Calculated properties

Task: estimate the r2SCAN result for an interstitial F atom complexed with Sb on a lattice site in c-Si (spin-polarized, total moment 0 μB at charge state +2 and 1 μB at charge state +1) (remark: one charge is never the lowest (negative U); the pair isn't bound at some charges; this method missed its lab check).
Answer: transition level above valence band (+2/+1) 0.48 eV and transition level below conduction band (+2/+1) 0.30 eV

Task: estimate the rev-vdW-DF2 result for the band of the Si-O stretch of OH bonded to Hf and Si (one mode per cell) at the reacting site before the step O-H* + (O)2HfCl2* → (O)3HfCl* + HCl (earlier: HfCl4 binds at O-H and loses Cl as HCl, then the grafted group loses Cl as HCl to another O-H) on a-SiO2 terminated by OH at an areal density of 4.1 nm⁻² (slab model with a cell area of 1.5 nm²) (remark: one small patch, and a learned potential made the glass).
Answer: mean length of the stretching bonds 1.696 Å

Q: What does DD-r2SCAN give for As incorporated on the O sublattice in corundum (Al2O3) (net magnetization 0 μB (q = +3), 1 μB (q = +2), metastable geometry for q = +2) (remark: it has rearranged away from the named sites; one charge is never the lowest (negative U); such values missed their lab check)?
A: The emission width at 0 K (electron capture at charge +3) is 0.68 eV and the emission width at 0 K (hole capture at charge +2) is 0.72 eV.

Task: estimate the PBEsol on HSE06 geometries result for a N self-interstitial complexed with Si incorporated on the Al sublattice in w-AlN (charge -1, spin 1/2, about C1 symmetry, nucleus: Al with 4 N at 1.89 to 1.93 Å, 2.7 Å from the atom with the most spin) (remark: this charge is never the stable one).
Answer: quadrupole coupling eQVzz/h of ²⁷Al -1.85 MHz and net spin on the atom (in its Voronoi cell) 0.079 electrons

Task: estimate the HSE06 result for Os incorporated on the Cd sublattice in zinc-blende CdTe (spin-polarized, total moment 1 μB at charge state +1 and 2 μB at charge state 0) (remark: the spin is unsure).
Answer: mass-weighted displacement ΔQ between the charge states (+1/0) 5.40 amu^½ Å and largest displacement of an atom between the charge states (+1/0) 0.19 Å

Task: estimate the r2SCAN result for an O atom (bonded to 3 In at 2.05 to 2.11 Å) in non-crystalline In2O3 (defect-free quenched configuration #5) (remark: such values missed their lab check; a learned potential made the glass).
Answer: quadrupole coupling C_Q of ¹⁷O 5.41 MHz and field-gradient asymmetry η 0.14

Task: estimate the HSE06 result for F on O's site next to Y on Hf's site in HfZrO4 (space group Pc) (polar orthorhombic phase, Hf and Zr in alternate (001) planes, charge +1, spin 1/2, on the O site with 2 Hf and 1 Zr at a mean 2.11 Å, about C1 symmetry, nucleus: O with 2 Zr at 2.09 to 2.16 Å and 1 Hf at 2.16 Å, 2.73 Å from the atom with the most spin) (remark: a lower, rearranged state exists).
Answer: isotropic ¹⁷O hyperfine coupling a -6.46 MHz, axial ¹⁷O hyperfine coupling b (A∥ = a + 2b) -6.44 MHz, quadrupole coupling eQVzz/h of ¹⁷O 0.79 MHz, field-gradient asymmetry η 0.67, net spin on the atom (in its Voronoi cell) 0.036 electrons and net s spin on the atom (in its PAW sphere) 0.001 electrons

Q: What does LAK on r2SCAN geometries give for a Zn atom (bonded to 3 O; to 4 O without the defect; 1.44 Å from the defect) at an O vacancy (charge 0; the missing O was bonded to 2 In and 2 Zn; nearest metals Zn at 1.4 Å, Zn at 1.5 Å, In at 2.4 Å, In at 2.6 Å and Zn at 3.6 Å) in amorphous In-Ga-Zn oxide (In:Ga:Zn = 3:1:1) (remark: such values missed their lab check; a learned potential made the glass; the sign means little, as η is near 1)?
A: The quadrupole coupling C_Q of ⁶⁷Zn is -18.5 MHz.

Q: What does LC-ωPBE-D3(BJ)/SMD//B3LYP-D4 with no outer waters give for the aqueous conversion of [B(C2H3O2)2(OH)(H2O)] (tetrahedral, singlet, ligand bound by 2 carboxyl O) to [B(C2H3O2)2(OH)] (trigonal planar, singlet, ligand bound by 2 carboxyl O) (balanced by liquid water; ligand, in any protonation state: acetate) (remark: not checked against measurements)?
A: The standard Gibbs energy change at 25 °C is 10.3 kJ/mol.

Task: estimate the r2SCAN result for an O atom (bonded to 4 Zn at 1.92 to 2.11 Å) in amorphous In-Zn oxide (In:Zn = 1:5) (defect-free, quenched sample 4) (remark: such values missed their lab check; a learned potential made the glass).
Answer: quadrupole coupling C_Q of ¹⁷O -1.95 MHz and field-gradient asymmetry η 0.13

Q: What does r2SCAN+rVV10 give for a T-phase (P4mm) PbZr0.5Ti0.5O3 (001) layer between two grounded Cu (001) contacts (16 cation planes thick, ending in (Zr,Ti)O2 below and PbO above, ordered alloy, fcc Cu strained to fit the film, single domain, polarized away from the top interface, planes counted from the interface that the polarization points away from) (remark: not checked against measurements; an interface reacted)?
A: The out-of-plane polar cation-anion offset in cation plane 7 is 0.46 Å, the out-of-plane polar cation-anion offset in cation plane 8 is 0.34 Å, the out-of-plane polar cation-anion offset in cation plane 9 is 0.46 Å, the out-of-plane polar cation-anion offset in cation plane 10 is 0.34 Å, the out-of-plane polar cation-anion offset in cation plane 11 is 0.46 Å and the out-of-plane polar cation-anion offset in cation plane 12 is 0.34 Å.

Q: What does optB88-vdW//rev-vdW-DF2 give for CHCN adsorbed on Al/Cu-terminated θ-CuAl2(101) (remark: the same calculation in rev-vdW-DF2 missed its lab check)?
A: The formation energy (against CH4(g), NH3(g) and H2(g)) is 2.88 eV.